- SrTaO2N (strontium tantalum oxynitride) [Cc]: r²SCAN average Bader charge of Sr 1.60 e, average Bader charge of Ta 2.81 e, average Bader charge of O -1.38 e, average Bader charge of N -1.65 e